Relaxed structures from a DFT study of the aqueous equilibrium [Sb(OH)3] + C10H16N2O8 ⇌ [Sb(C10H13N2O8)] + 3 H2O; ligand, in any protonation state: ethylenediaminetetraacetate

They can include metastable forms and fragments. Learned potentials proposed many of the starting structures.

A dissolved species (10 C, 13 H, 2 N, 8 O and 1 Sb atoms, singlet), relaxed in B3LYP-D4 in a continuum of water:
34
pbc="F F F"
Sb 1.583 0.525 0.189
O 1.274 0.221 -1.96
C 0.238 0.688 -2.581
O 0.109 0.651 -3.805
C -0.846 1.357 -1.741
N -0.774 1.066 -0.287
C -1.261 2.207 0.511
C -0.334 3.398 0.459
O 0.814 3.352 0.059
O -0.907 4.493 0.937
C -1.566 -0.146 0.063
C -0.884 -1.415 -0.401
N 0.469 -1.568 0.211
C 0.376 -2.017 1.628
C 0.304 -0.884 2.643
O 0.767 0.257 2.253
O -0.128 -1.106 3.775
C 1.298 -2.52 -0.566
C 2.788 -2.285 -0.34
O 3.117 -1.099 0.056
O 3.595 -3.186 -0.576
H -0.723 2.436 -1.906
H -1.832 1.076 -2.139
H -1.326 1.905 1.567
H -2.272 2.507 0.19
H -2.562 -0.082 -0.402
H -1.718 -0.155 1.149
H -1.503 -2.28 -0.126
H -0.771 -1.432 -1.491
H -0.484 -2.689 1.753
H 1.282 -2.585 1.883
H 1.033 -3.556 -0.313
H 1.109 -2.368 -1.637
H -0.268 5.233 0.944

A dissolved species (10 C, 15 H, 2 N, 9 O and 1 Sb atoms, singlet), relaxed in B3LYP-D4 in a continuum of water:
37
pbc="F F F"
Sb -1.454 0.016 0.6
O -0.621 -1.733 1.361
C 0.501 -1.78 2.031
O 0.924 -2.824 2.513
C 1.278 -0.485 2.212
N 0.729 0.67 1.472
C 0.438 1.803 2.371
C -0.753 1.504 3.285
O -1.59 0.629 2.858
O -0.869 2.127 4.349
C 1.576 1.074 0.324
C 1.585 0.019 -0.768
N 0.222 -0.243 -1.299
C 0.037 -1.613 -1.807
C -1.421 -2.069 -1.779
O -2.19 -1.525 -0.901
O -1.789 -2.956 -2.559
C -0.252 0.784 -2.236
C 0.494 0.894 -3.556
O 1.455 0.234 -3.895
O -0.054 1.838 -4.322
H 1.285 -0.275 3.292
H 2.322 -0.675 1.925
H 1.32 2.071 2.972
H 0.165 2.676 1.758
H 1.185 2.028 -0.055
H 2.61 1.25 0.664
H 2.264 0.345 -1.568
H 1.979 -0.93 -0.384
H 0.434 -1.734 -2.824
H 0.588 -2.302 -1.152
H -0.214 1.774 -1.757
H -1.312 0.607 -2.475
O -3.394 -1.119 1.585
H -3.943 -1.5 0.879
H 0.432 1.907 -5.166
H -3.967 -0.487 2.052

A dissolved species with 12 outer waters (10 C, 37 H, 2 N, 20 O and 1 Sb atoms, singlet), relaxed in B3LYP-D4 in a continuum of water:
70
pbc="F F F"
Sb 0.743 1.464 -0.998
O 2.442 1.16 -2.343
C 2.311 1.281 -3.629
O 3.257 1.251 -4.412
C 0.902 1.527 -4.159
N -0.186 1.149 -3.22
C -1.383 1.983 -3.451
C -1.228 3.387 -2.912
O -0.358 3.674 -2.093
O -2.124 4.22 -3.359
C -0.557 -0.29 -3.358
C 0.467 -1.202 -2.72
N 0.631 -0.9 -1.268
C -0.515 -1.412 -0.465
C -1.584 -0.386 -0.137
O -1.333 0.839 -0.43
O -2.615 -0.77 0.434
C 1.895 -1.479 -0.756
C 2.292 -0.825 0.56
O 1.931 0.392 0.713
O 2.94 -1.474 1.403
H 0.776 1.004 -5.118
H 0.846 2.606 -4.359
H -1.638 2.012 -4.521
H -2.237 1.542 -2.918
H -1.542 -0.43 -2.897
H -0.655 -0.541 -4.425
H 1.447 -1.112 -3.201
H 0.144 -2.247 -2.837
H -0.148 -1.783 0.501
H -0.984 -2.265 -0.976
H 2.7 -1.279 -1.478
H 1.797 -2.566 -0.637
H -2.086 5.13 -2.863
O -4.422 1.046 1.512
H -3.808 0.376 1.13
H -5.31 0.72 1.303
O 0.708 -3.187 2.497
H 1.486 -2.635 2.303
H 0.915 -3.641 3.356
O -1.394 -1.484 3.04
H -0.684 -2.132 2.812
H -1.939 -1.411 2.236
O 2.672 -2.272 5.933
H 2.64 -1.562 5.238
H 2.268 -1.876 6.719
O 0.979 -4.979 0.432
H 0.78 -4.347 1.166
H 0.581 -4.579 -0.355
O -2.32 5.317 0.38
H -2.686 4.409 0.204
H -2.943 5.731 0.995
O -2.17 6.416 -2.065
H -2.218 6.092 -1.122
H -1.343 6.919 -2.126
O -3.265 2.863 -0.26
H -2.531 2.229 -0.402
H -3.824 2.386 0.393
O 2.655 -0.378 3.991
H 2.88 -0.765 3.117
H 1.78 0.042 3.826
O 1.296 -4.364 4.872
H 0.494 -4.515 5.395
H 1.768 -3.62 5.33
O 0.255 0.744 3.041
H -0.372 -0.019 3.031
H 0.718 0.694 2.183
O 3.698 -4.142 0.719
H 3.5 -3.213 0.96
H 2.81 -4.52 0.542
